First-principles data

Formula	Space group	Case	Method	Result
Mg3SeS2	P-3m1, #164	temperature: 300	Boltzmann equation in the hybrid HSE06	average κL at 300 K (HSE06, BTE) 5.12 W/m·K; phonon thermal conductivity κph in the direction where it is lowest, from the Boltzmann equation with HSE06 at 300 K 4.69 W/m·K; ratio of κL along the most conductive direction to that along the least conductive at 300 K (Boltzmann transport, HSE06) 1.14; mean relative phonon linewidth at 300 K (HSE06) 2.1 %; proportion of lattice thermal conductivity due to interband phonon tunnelling at 300 K (Boltzmann transport, HSE06) 6.07 %
Cu2ZnSiTeS3	Cm	temperature: 300	Boltzmann equation in the hybrid HSE06	average κL at 300 K (HSE06, BTE) 4.70 W/m·K; phonon thermal conductivity κph in the direction where it is lowest, from the Boltzmann equation with HSE06 at 300 K 4.27 W/m·K; ratio of κL along the most conductive direction to that along the least conductive at 300 K (Boltzmann transport, HSE06) 1.24; mode-averaged relative phonon linewidth ⟨Γ/ω⟩ (HSE06 + BTE, 300 K) 3.15 %; proportion of lattice thermal conductivity due to interband phonon tunnelling at 300 K (Boltzmann transport, HSE06) 2.10 %
CuGaTeS	Cc, #9	temperature: 300	Boltzmann equation in the hybrid HSE06	average κL at 300 K (HSE06, BTE) 6.95 W/m·K; phonon thermal conductivity κph in the direction where it is lowest, from the Boltzmann equation with HSE06 at 300 K 5.93 W/m·K; ratio of κL along the most conductive direction to that along the least conductive at 300 K (Boltzmann transport, HSE06) 1.37; mode-averaged relative phonon linewidth ⟨Γ/ω⟩ (HSE06 + BTE, 300 K) 2.23 %; proportion of lattice thermal conductivity due to interband phonon tunnelling at 300 K (Boltzmann transport, HSE06) 1.19 %
CuMg2AlS4	I-42m, #121	temperature: 300	Boltzmann equation in the hybrid HSE06	average κL at 300 K (HSE06, BTE) 5.23 W/m·K; phonon thermal conductivity κph in the direction where it is lowest, from the Boltzmann equation with HSE06 at 300 K 5.06 W/m·K; ratio of κL along the most conductive direction to that along the least conductive at 300 K (Boltzmann transport, HSE06) 1.10; mode-averaged relative phonon linewidth ⟨Γ/ω⟩ (HSE06 + BTE, 300 K) 2.62 %; proportion of lattice thermal conductivity due to interband phonon tunnelling at 300 K (Boltzmann transport, HSE06) 3.65 %